According to HSE06, the gadolinium ditelluride (100) surface (#129) (6.6 Å film) has a work function φ of 4.4 eV. At the PBEsol level, the PtGeSb (001) surface (#14) (5.8 Å film) shows a work function φ of 4.4 eV. At the MS-B86bl level, a film with its surfaces parallel to the (010) planes of Ti5TaCo6 (about 12 Å thick ({110} on the underlying cubic axes)) (remark: doubtful) shows a work function φ of 4.0 eV. According to r2SCAN, the WRu3 (100) surface (#139) (5.7 Å film) has a work function φ of 4.7 eV. According to HISS+SOC, a film with its surfaces parallel to the (001) planes of ScZnIn2 (about 7 Å thick ({0001} on the underlying hexagonal axes)) has a work function φ of 4.0 eV. At the HSE06 level, a film with its surfaces parallel to the (110) planes of AgCu3 (about 8 Å thick ({100} on the underlying cubic axes), with In for the outermost Ag) shows a work function φ of 4.4 eV. According to r2SCAN+rVV10, the YPo (001) surface (#225) (9.4 Å film) (remark: doubtful) has a work function φ of 2.9 eV. At the PBEsol level, the (010) surface of Ru3Co2Cu (Amm2) (5.2 Å film) shows a work function φ of 4.6 eV. At the r2SCAN+rVV10 level, an isolated sheet of MnGeSe4 (#10) (2 layers) shows a work function φ of 5.7 eV. At the HSE06 level, the Sr2IrGa2 (010) surface (#12) (8.7 Å film) shows a work function φ of 3.0 eV. At the HSE06 level, the RaN2 (010) surface (#15) (4.5 Å film) shows a work function φ of 1.3 eV. According to r2SCAN, the Fe2Co2Ni (11-20) surface (#160) (3.7 Å film) has a work function φ of 4.0 eV. According to r2SCAN, a (100) film of Pd2In3 (about 11 Å thick) has a work function φ of 4.5 eV. At the BEEF-vdW level, the Sc5As4Se (110) surface (#87) (6.0 Å film) shows a work function φ of 4.0 eV. According to v2-sregTM, a (0001) film of Zr3In (about 10 Å thick, with Sn for the outermost In) has a work function φ of 4.2 eV. At the r2SCAN level, the ScPt5Zn4 (110) surface (#123) (8.2 Å film) shows a work function φ of 4.4 eV. At the PBEsol level, the CsCuF3 (100) surface (#127) (6.4 Å film) (remark: doubtful) shows a work function φ of 5.6 eV. At the r2SCAN+SOC level, the (11-20) surface of Pt3Ag (R-3m) (6.9 Å film) shows a work function φ of 4.7 eV. According to BEEF-vdW, the (010) surface of La3Au2Si4 (C2/m) (4.2 Å film) has a work function φ of 3.7 eV. According to r2SCAN, the AuPb3 (101) surface (#121) (8.0 Å film) has a work function φ of 3.7 eV. According to r2SCAN, the MoRu3Ni2 (010) surface (#38) (8.0 Å film) has a work function φ of 4.3 eV. At the r2SCAN level, the (11-20) surface of MoAs (P-6m2) (5.0 Å film) shows a work function φ of 4.7 eV. At the PBEsol level, the Mn2Fe5 (001) surface (#2) (12.3 Å film) shows a work function φ of 4.0 eV. At the r2SCAN level, the AlB2-type titanium diboride (10-11) surface (6.1 Å film) shows a work function φ of 4.5 eV. In experiments on TiB2 (P6/mmm), the work function is 3.95 eV (Richardson constant 35 A/cm2/K2, thermionic emission). According to PBEsol, the Ba2AuSi (11-20) surface (#160) (6.7 Å film) has a work function φ of 2.5 eV. According to LDA, an isolated sheet of Hf3S2SeTe3 (#157) (1 layer) has a work function φ of 4.9 eV. At the LDA level, a (100) film of CaMgGa2Al (about 11 Å thick, with Sn for the outermost Al) shows a work function φ of 4.1 eV. At the PBEsol level, the LaSc2Ni (110) surface (#123) (4.6 Å film) shows a work function φ of 3.2 eV. According to PBEsol, the (10-10) surface of Ca2Pd3Sb (P63/mmc) (4.8 Å film) has a work function φ of 3.1 eV. According to MS2, the tellurium (311) surface (#221) (9.5 Å film) has a work function φ of 5.0 eV. When Te (P3121) is measured, the work function is 4.73 eV (thermal work function). At the HSE06 level, the HfTiGe (001) surface (#139) (14.7 Å film) shows a work function φ of 3.3 eV. At the r2SCAN level, the (010) surface of La2PtSn2 (C2/m) (9.3 Å film) shows a work function φ of 3.5 eV.